bare θ-TaN(0001), ending in Ta, surface Ta atom (bonded to 3 N, and to 2 C, O and Mo of the adsorbate; level with the adsorbate-free surface's top heavy atom) beside reacted Mo(CO)6 (split into C5MoO5 (on Ta) and CO (on Ta)), coverage 1.12 per nm²; PBEsol ΔSCF on r²SCAN+rVV10 geometries (remark: its lab check passed, but had no case like this; the surface is metastable, as it has a lower form; other products may be lower); Ta 4f7/2 core-level shift with respect to the substrate line: -0.13 eV